Formula; Symmetry; Theory; E_f [eV/atom]
IrCu2; P-3m1; WC; 0.07
Gd3Ag4Pb4; C2/m; PBE+U; -0.30